Simulation summary

crystal  case  functional  remark  area-normalised count of contacts from film zirconium to electrode silicon [per nm²]  smallest interatomic separation between film-side Zr and electrode-side Si [angstrom]  mean separation of film Zr and electrode Si atoms in contact across the interface [angstrom]
a shorted capacitor of polar (Pca21) Hf0.5Zr0.5O2 (001) between Si-ended CoSi2(001) electrodes  8 cation planes thick, ordered alloy, fluorite-type CoSi2 strained to fit the film, abrupt single-domain model, polarization counted from cubic fluorite, with 1/2 F added for each outermost cation at its top interface, polarized away from the top interface, at the interface that the polarization points toward  r2SCAN+rVV10  not checked against measurements; the electrode is strained by up to 5.1%; an electrode reconstructed  15.1  2.83  2.93